Simulation summary

[r2SCAN+SOC] CsZn2(BO3)Cl2 (No. 155), holes: Seebeck coefficient at 900 K and a carrier concentration of 1e+18 cm⁻³ = 755 μV K⁻¹, Seebeck coefficient at 900 K and a carrier concentration of 1e+19 cm⁻³ = 557 μV K⁻¹, Seebeck coefficient at 900 K and a carrier concentration of 1e+20 cm⁻³ = 358 μV K⁻¹, Seebeck coefficient at 900 K and a carrier concentration of 1e+21 cm⁻³ = 157 μV K⁻¹
[HSE06+SOC] ZnSnAs2 (No. 160), holes: maximum PF/τ at 600 K with a Seebeck coefficient of at least 100 μV/K in magnitude = 16 ×10¹⁰ W/(m K² s)